Calculated properties

| Formula | Symmetry | Functional | Result |
|---|---|---|---|
| ordered Cs0.25Na0.75Li3GeO4 | #87 | r²SCAN | heat of formation -2.1 eV/atom |
| hexagonal Bi2Ge2Te5 | #164 | r²SCAN+rVV10 | worst-axis resistivity scaling figure of merit ρ0 × λ 506 ×10⁻¹⁶ Ω m² |
| Au2CuZn | #139 | r²SCAN | theoretical band-gap energy (incl. SOC) 0.00 eV |
| AuAs3Te4 | I4/mmm | r²SCAN+rVV10 | elastic stiffness C11 144 GPa; elastic stiffness C12 45.6 GPa; elastic stiffness C13 34.2 GPa; elastic stiffness C33 155 GPa; elastic stiffness C44 16.9 GPa; elastic stiffness C66 16.9 GPa |
| FO4SV | #2 | r²SCAN+U | magnetic moment per atom 0.3 μ_B/atom |
| AuHf2Zn2 | #127 | r²SCAN | average imaginary part of the interband relative permittivity (800–2500 nm) 26 |
| La4RhGa | C2/c | r²SCAN | V/N 30 Å3/atom |
| nickelbischofite (NiCl2·6H2O) | - | r²SCAN+U+rVV10 | average nickel spin moment with its induced spin polarisation included 2 Bohr magnetons |
| Ba3Fe2ZrO8 | P-3m1 | HSE | highest Fe on-site moment magnitude within atom-centered spheres 3.67 Bohr magnetons; highest O on-site moment magnitude within atom-centered spheres 0.26 Bohr magnetons |
| Bi2CaSe4 | #166 | r²SCAN+rVV10 | electron density-of-states effective mass 0.29 m₀; conduction band effective density of states Nc at room temperature 4e+18 per cm³; energy separation to the next conduction band 0.35 eV; hole mass 0.60 m₀; hole DOS mass mdh 0.55 m₀; NV (300 K) 1e+19 per cm³ |
| CaLa3O4Se3 | #38 | r²SCAN | R at λ = 450 nm 26 %; R at λ = 550 nm 37 %; R at λ = 633 nm 39 %; R at λ = 650 nm 38 % |
| C3Cr2Ga3Sc4 | #15 | r²SCAN | heat of formation -0.5 eV/atom |
| Rb3MoF8 | Cmc21 | r²SCAN+U | NV (300 K) 9.1e+20 per cm³; spacing between the uppermost valence band and the next one of like spin 0.00 eV; absolute energy difference between the majority- and minority-spin VBMs 0.41 eV |
| F5InNb | #74 | r²SCAN | CBM effective mass 5.90 m₀ |
| CrCuAl2 | P4/mmm | r²SCAN | volume-normalized absorption cross section of a small nanosphere in water (400–700 nm) 13 μm²/μm³; volume-normalized absorption cross section of a small nanosphere in water (700–1350 nm) 5.7 μm²/μm³ |
| As2CaHfO8 | #12 | HSE | theoretical minimum direct band gap 5.48 eV; theoretical band-gap energy (incl. SOC) 5.43 eV; theoretical smallest direct gap including spin–orbit coupling (SOC) 5.48 eV |
| MnO6Y2Zn | #14 | r²SCAN+U | yttrium 4d occupation number per atom 1.2; mean energy of the filled yttrium 4d states measured from the valence band edge -2.81 eV; zinc 3d occupation number per atom 9.9; mean energy of the filled zinc 3d states measured from the valence band edge -4.37 eV; manganese 3d occupation number per atom 4.8; mean energy of the filled manganese 3d states measured from the valence band edge -3.58 eV |
| Dion–Jacobson LaNb2O7Rb | #74 | r²SCAN | rubidium electric field gradient (Vzz) 4.99 ×10²¹ V/m²; ηQ(Rb) 0.93; unsigned quadrupole coupling constant (QCC) of Rb 16.1 MHz; highest-frequency Rb NQR line 9.15 MHz; lanthanum electric field gradient (Vzz) -10.2 ×10²¹ V/m²; ηQ(La) 0.83 |
| NbCoCuAl | F-43m | r²SCAN | niobium 4d density of states at the Fermi energy per eV per niobium atom 0.12; cobalt 3d density of states at the Fermi energy per eV per cobalt atom 0.21; copper 3d density of states at the Fermi energy per eV per copper atom 0.033; aluminum 3p density of states at the Fermi energy per eV per aluminum atom 0.040 |
| O10PuTa3 | #70 | r²SCAN | heat of formation -3.1 eV/atom |
| AtHYb | #129 | r²SCAN+rVV10 | CBM effective mass 0.47 m₀ |
| NpO6Rb3Sr2 | #12 | r²SCAN | CBM effective mass 14.00 m₀ |
| Y3SnSe2 | Immm | r²SCAN+rVV10 | worst-axis resistivity scaling figure of merit ρ0 × λ 26.5 ×10⁻¹⁶ Ω m² |
| Ba3PdIn3Sn2 | P-62m | r²SCAN | average partial charge on barium by Bader partitioning 1.18 e; average partial charge on palladium by Bader partitioning -0.92 e; average partial charge on indium by Bader partitioning -0.15 e; average partial charge on tin by Bader partitioning -1.09 e |